Zr2CS MAX phase / DFT-PBEsol / formation energy per atom: -1.52 eV/atom
Cr2Sb2Al2O9 [Pbam] / PBE+U / formation energy per atom: -2.53 eV/atom